Task: estimate the DFT-PBE result for tetragonal PrRu2Si2 (I4/mmm) (remark: 4f moments left out).
Answer: net magnetic moment μ 0.00 μB/atom
Measurements on it find a saturation moment per atom of 0.538 μB (bulk magnetization).

Task: estimate the DFT-r2SCAN result for monoclinic Li3AlTeO6 (C2).
Answer: net magnetic moment μ 0.00 μB/atom

Q: What does r2SCAN+U give for monoclinic RbMnF4 (P2_1/c) (remark: the magnetic order is undecided)?
A: The net magnetic moment μ is 0.67 μB/atom.

Q: What does r2SCAN+U give for BaFe2O4 (P6322)?
A: The net magnetic moment μ is 0.00 μB/atom.

Task: estimate the DFT-r2SCAN result for tetragonal KHgF2 (I4/mmm).
Answer: net magnetic moment μ 0.00 μB/atom

Task: estimate the DFT-PBE result for cubic YPtB (P2_13).
Answer: net magnetic moment μ 0.00 μB/atom

Q: What does DFT-PBE give for La2CoSnO6 (P21/c)?
A: The net magnetic moment μ is 0.00 μB/atom.

Task: estimate the DFT-r2SCAN result for Li2V(PO4)F2 (C2).
Answer: net magnetic moment μ 0.00 μB/atom

Q: What does DFT-PBE give for NaOCN (P21/c)?
A: The net magnetic moment μ is 0.00 μB/atom.

Task: estimate the r2SCAN+U result for monoclinic CrO(AsO4) (Cc).
Answer: net magnetic moment μ 0.00 μB/atom

Task: estimate the DFT-r2SCAN result for orthorhombic Mn3RhPd2As3 (Amm2).
Answer: net magnetic moment μ 1.33 μB/atom

Task: estimate the r2SCAN+U result for triclinic Al3BO6 (P-1).
Answer: net magnetic moment μ 0.00 μB/atom